Simulation summary

HSE06@PBE predicts that wurtzite BN(11-20) (thickness t = 7.6 Å) has an electron affinity χ of 2.07 eV. Measurements on BN (cubic, F-43m) find an electron affinity of -0.3 eV. DFT (LDA) gives As2BGa(11-20) [R3m] (thickness t = 5.5 Å) an E_vac − E_F of 5.11 eV. MACE-MPA-0 (machine-learned potential) gives Al2GaN3 [Cm] an atomic volume of 11.0 Å³ per atom. SevenNet-l3i5 (machine-learned potential) gives ordered Cs3OI0.5Cl0.5 [P-6m2] a heat of formation of -1.33 eV/atom. PBE+D3(BJ) predicts that a sheet of MgSbSe3 [R-3] (2 layers) has a mean NN distance of 2.561 Å, a vertical height h between the lowest and highest atoms of 10.39 Å and a mean layer spacing of 6.768 Å. DFT-PBEsol gives a vanadium-on-Zr substitution in ordered Hf0.25Zr0.75C [Pm-3m] (substitution level 1/12) a density of states N(E) averaged over approximately E_F ± 0.4 eV of 0.194 states/eV per atom. rev-vdW-DF2 predicts that the neutral Zn vacancy (V_Zn) (site 1 of 3) in ordered Zn1.5Cd0.5SnO4 [Pm] (28 atoms per supercell, pure elements as reference) (remark: doubtful: it includes the strain energy of another functional's geometry) has a defect formation enthalpy ΔH_f of 4.76 eV. DFT-PBE predicts that a neutral Sb-on-Bi antisite in BiSb [R3m] (32-atom cell, Bi-rich) (remark: doubtful: it includes the strain energy of another functional's geometry) has a defect formation enthalpy ΔH_f of -0.08 eV. DFT-r2SCAN gives CoIrNiSi6(100) [I4mm] (thickness t = 7.7 Å) (remark: doubtful: it includes the strain energy of another functional's geometry) a surface energy γ of 1.53 J/m². PET-OMat-S (machine-learned potential) gives ordered Ba0.25Sr0.75Pb [Cm] a polycrystalline transverse sound velocity of 1.419 km/s and a Θ_D (elastic) of 139.0 K. DFT-r2SCAN gives a (001)-cut slab of Ru (t ≈ 9 Å, outermost Ru atoms replaced with Pt) a density of states N(E) averaged over approximately E_F ± 0.2 eV of 0.997 states/eV per atom. r²SCAN+SOC predicts that the neutral Ga vacancy (V_Ga) in B2 GaNi (gallium-rich, 32 atoms/cell) has a defect formation enthalpy ΔH_f of 1.28 eV. DFT-PBEsol gives AuCu3-type LuPd3(111) (thickness t = 6.9 Å) a surface energy γ of 1.72 J/m². DFT-PBEsol predicts that neutral C in an interstitial position (C_i) in A15 GeNb3 (32-atom supercell) has a maximum atomic displacement in the host lattice of 0.549 Å. DFT-r2SCAN predicts that Al2Ga4NP5 [C2] has a CBM effective mass of 0.20 mₑ. PET-OMat-S+D3(BJ) (machine-learned potential) predicts that an ultrathin sheet of SSeSn [P6_3mc] (4L) has a cleavage energy E_cl of 0.37 J/m².